Zn/Si co-doped rocksalt GaN with 25% Zn and 25% Si on the cation sites, no applied stress, one SQS realization with cell contents Ga₂₄Zn₁₂Si₁₂N₄₈ | DFT (PBEsol) (remark: the same calculation in r2SCAN+rVV10 missed its lab check) | total energy relative to the wurtzite structure: 735.1 meV per formula unit
TiN(111), with a full layer of O in the places of the next N, and H on one O in three, reaction O-H* + SiMe3(NMe2) → O-SiMe3* + HNMe2 (first ligand exchange), 0.93 nm² cell | r2SCAN+rVV10 | ZPE contribution to the adsorption energy of the precursor state before reaction: -0.04 eV | zero-point vibrational energy (ZPVE) correction to the reaction energy between separated reactants and separated products: 0.03 eV
Al₀.₇₅Sc₀.₂₅N:Y (12.5 cat%), layered hexagonal structure with the layers fixed flat, no applied stress, one SQS realization with cell contents Al₃₀Sc₁₂Y₆N₄₈ | r2SCAN+rVV10 | CN_eff(Al): 4.4 | mean bond distance of Al to its bonded neighbours: 1.982 Å | CN_eff(Y): 4.9 | mean bond distance of Y to its bonded neighbours: 2.233 Å | CN_eff(Sc): 4.8 | mean bond distance of Sc to its bonded neighbours: 2.125 Å
the gas-phase dissociative ionization e⁻ + AsH(OMe) → AsH + OCH3⁺ (rearranged) + 2 e⁻ | CCSD(T)//ωB97X-D3(BJ) (remark: not checked against measurements) | 0 K thermochemical threshold energy: 9.93 eV